Simulation summary

Calculations on the band of the bend of OH bonded to Hf and Si (the lower in wavenumber of 2 such; one mode per cell) at the reacting site after the step O-H* + HfCl4 → O-HfCl3* + HCl on α-quartz SiO2(10-10) slab with vicinal silanols at 7.6 per nm² (A_cell = 1.3 nm²) with r2SCAN+rVV10 (remark: the product may have lower forms) yield a participation of the named motion in the band of 72 %.